Calculations on the barium gallium antimonide Ba₂GaSb₂ in C2/m with r²SCAN+rVV10 yield a mean Bader charge (Ba) of 1.25 e, a mean Bader charge (Ga) of -0.17 e and a mean Bader charge (Sb) of -1.17 e.
With r²SCAN+rVV10, we obtain for CmH₂Br in R3̄m a mean Bader charge (Cm) of 1.81 e, a mean Bader charge (H) of -0.59 e and a mean Bader charge (Br) of -0.62 e.
With r²SCAN, we obtain for La2MnNi9 in P4/mmm a mean Bader charge (La) of 1.07 e, a mean Bader charge (Mn) of 0.66 e and a mean Bader charge (Ni) of -0.31 e.
With r²SCAN+rVV10, we obtain for the calcium iron phosphide CaFeP in P4/nmm a mean Bader charge (Ca) of 1.31 e, a mean Bader charge (Fe) of 0.38 e and a mean Bader charge (P) of -1.69 e.
Calculations on La2Au4Sn3Ge in P-4m2 with r²SCAN yield a mean Bader charge (La) of 1.62 e, a mean Bader charge (Au) of -1.04 e, a mean Bader charge (Sn) of 0.31 e and a mean Bader charge (Ge) of 0.01 e.
With r²SCAN, we obtain for the barium zinc fluoride Ba₂ZnF₈ in C2/m a mean Bader charge (Ba) of 1.75 e, a mean Bader charge (Zn) of 1.71 e and a mean Bader charge (F) of -0.65 e.
With r²SCAN+rVV10, we obtain for the strontium aluminum selenide SrAl₄Se₇ in Pmn2₁ a mean Bader charge (Sr) of 1.61 e, a mean Bader charge (Al) of 2.23 e and a mean Bader charge (Se) of -1.50 e.
With r²SCAN+rVV10, we obtain for K3PaPu2S6 in C2/m a mean Bader charge (K) of 0.80 e, a mean Bader charge (Pa) of 2.18 e, a mean Bader charge (Pu) of 1.69 e and a mean Bader charge (S) of -1.33 e.
With r²SCAN, we obtain for In₅Ga₂Sn₂ intermetallic in C2/m a mean Bader charge (In) of 0.17 e, a mean Bader charge (Ga) of -0.27 e and a mean Bader charge (Sn) of -0.15 e.
With r²SCAN+rVV10, we obtain for Ba3HfS5 in I4/mcm a mean Bader charge (Ba) of 1.49 e, a mean Bader charge (Hf) of 2.06 e and a mean Bader charge (S) of -1.31 e.
Calculations on C₈H₁₆CuF₆N₄O₄ in C2/c with r²SCAN+rVV10 yield a mean Bader charge (N) of -1.13 e, a mean Bader charge (H) of 0.24 e, a mean Bader charge (Cu) of 1.08 e, a mean Bader charge (C) of 1.09 e, a mean Bader charge (O) of -1.26 e and a mean Bader charge (F) of -0.68 e.
With r²SCAN, we obtain for Ti2Pt9Zn in P4/mmm a mean Bader charge (Ti) of 1.70 e, a mean Bader charge (Pt) of -0.46 e and a mean Bader charge (Zn) of 0.76 e.